r²SCAN predicts that V4Mn3Ir in Pmmm has a real part ε1 of the complex permittivity for 633 nm light of 1.7 and an imaginary permittivity ε″ at 633 nm of 22.